Simulation summary

| crystal | case | method | remark | Arrhenius activation energy for molecular desorption (250 °C) [eV] | base-10 logarithm of the rate constant for desorption of the intact molecule in s⁻¹ at 150 °C | base-10 logarithm of the rate constant for desorption of the intact molecule in s⁻¹ at 250 °C | base-10 logarithm of the rate constant for desorption of the intact molecule in s⁻¹ at 350 °C |
|---|---|---|---|---|---|---|---|
| a-HfO2 slab with 6.7 surface OH per nm² | tetrakis(dimethylamido)hafnium adsorbed on a full inhibitor layer of (dimethylamino)dimethyl(3,3,3-trifluoropropyl)silane (bound by SiMe2(C2H4CF3)(NMe2) + H* → SiC5H10F3* + C2H7N; 1.7 per nm²), less one molecule per cell,, 1.19 nm² surface unit cell | transition-state theory on HSE06-D3(BJ)//r²SCAN+rVV10 | not checked against measurements; one patch of a glass that a learned potential made; with estimated vibrations | 1.41 | 2.3 | 5.5 | 7.7 |